Crystal	Symmetry	Case	Method	Remark	Highest zone-center phonon frequency [cm-1]
Tc2Al	I4/mmm	-0.75% uniaxial strain along [001]	PET-OMAD-S (machine-learned potential)	without LO-TO splitting	355